Computed values

crystal; symmetry; case; theory; remark; isotropic part of the ²⁵Mg hyperfine tensor [MHz]; anisotropic ²⁵Mg hyperfine coupling constant b (A∥ = a + 2b) [MHz]
MgO; Fm-3m; N on O's site next to N on O's site, charge +3, spin 1/2, about C2v symmetry, nucleus: Mg with 4 O at 1.89 to 2.11 Å and 2 N at 1.98 to 2.54 Å, 2.54 Å from the atom with the most spin, mean of 2 alike; r2SCAN on HSE06 geometries; the isotropic part lacks core polarization; -12.8; -1.62